formula & system & method & remark & result \\
\hline
gaseous SiF(NH2)2 & name: diamidofluorosilicon & binary-encounter-Bethe (BEB) theory on Hartree-Fock orbitals with an ωB97M-V threshold & this method missed its lab check & peak value of the total electron ionisation cross-section Q$_{ion}$ 8.58 Å² \\
gaseous IO2 & name: iodine dioxide & binary-encounter-Bethe (BEB) theory on G0W0 levels//ωB97X-D3(BJ) & this method missed its lab check & peak value of the total electron ionisation cross-section Q$_{ion}$ 7.72 Å² \\
gaseous Se(tBu)Cl & name: (tert-butyl)chloroselenium & binary-encounter-Bethe (BEB) theory on G0W0 levels//ωB97X-D3(BJ) & this method missed its lab check & peak value of the total electron ionisation cross-section Q$_{ion}$ 19.6 Å² \\
gaseous COF2 & name: carbonyl fluoride & binary-encounter-Bethe (BEB) theory on G0W0 levels//ωB97X-D3(BJ) & this method missed its lab check & peak value of the total electron ionisation cross-section Q$_{ion}$ 5.10 Å² \\
gaseous ScCl2(OMe) & name: dichloro(methoxo)scandium & binary-encounter-Bethe (BEB) theory on G0W0 levels//ωB97X-D3(BJ) & not checked against measurements & peak value of the total electron ionisation cross-section Q$_{ion}$ 15.2 Å²; electron energy at the peak of the ionisation cross section 74 eV \\
gaseous Zn(NEt2) & name: (diethylamido)zinc & binary-encounter-Bethe (BEB) theory on Hartree-Fock orbitals with an ωB97M-V threshold & this method missed its lab check & peak value of the total electron ionisation cross-section Q$_{ion}$ 16.4 Å² \\
gaseous BBr2I & name: dibromoiodoborane & binary-encounter-Bethe (BEB) theory on G0W0 levels//ωB97X-D3(BJ) & this method missed its lab check & peak value of the total electron ionisation cross-section Q$_{ion}$ 15.6 Å² \\
gaseous Si(SiH3)Cl2 & name: dichloro(silyl)silicon & binary-encounter-Bethe (BEB) theory on Hartree-Fock orbitals with an ωB97M-V threshold & this method missed its lab check & peak value of the total electron ionisation cross-section Q$_{ion}$ 13.5 Å² \\
gaseous CH4 & name: methane & binary-encounter-Bethe (BEB) theory on G0W0 levels//ωB97X-D3(BJ) & this method missed its lab check & peak value of the total electron ionisation cross-section Q$_{ion}$ 3.53 Å² \\
gaseous ZnCl(OiPr) & name: chloro(isopropoxo)zinc & binary-encounter-Bethe (BEB) theory on Hartree-Fock orbitals with an ωB97M-V threshold & this method missed its lab check & peak value of the total electron ionisation cross-section Q$_{ion}$ 14.7 Å² \\
gaseous Ta(O)Me2 & name: dimethyloxotantalum & binary-encounter-Bethe (BEB) theory on G0W0 levels//ωB97X-D3(BJ) & not checked against measurements & peak value of the total electron ionisation cross-section Q$_{ion}$ 13.5 Å²; electron energy at the peak of the ionisation cross section 72 eV \\
gaseous SnMe3(NMe2) & name: (dimethylamido)trimethyltin & binary-encounter-Bethe (BEB) theory on G0W0 levels//ωB97X-D3(BJ) & this method missed its lab check & peak value of the total electron ionisation cross-section Q$_{ion}$ 22.9 Å² \\
gaseous AlHEt & name: ethylhydridoaluminium & binary-encounter-Bethe (BEB) theory on Hartree-Fock orbitals with an ωB97M-V threshold & this method missed its lab check & peak value of the total electron ionisation cross-section Q$_{ion}$ 9.78 Å² \\
gaseous Bi(OH)2 & name: dihydroxobismuth & binary-encounter-Bethe (BEB) theory on G0W0 levels//ωB97X-D3(BJ) & this method missed its lab check & peak value of the total electron ionisation cross-section Q$_{ion}$ 8.87 Å² \\
gaseous NbF4(OiPr) & name: tetrafluoro(isopropoxo)niobium & binary-encounter-Bethe (BEB) theory on Hartree-Fock orbitals with an ωB97M-V threshold & not checked against measurements & peak value of the total electron ionisation cross-section Q$_{ion}$ 15.1 Å²; electron energy at the peak of the ionisation cross section 102 eV \\
gaseous GaH(NH2)2 & name: diamidohydridogallium & binary-encounter-Bethe (BEB) theory on G0W0 levels//ωB97X-D3(BJ) & this method missed its lab check & peak value of the total electron ionisation cross-section Q$_{ion}$ 9.12 Å² \\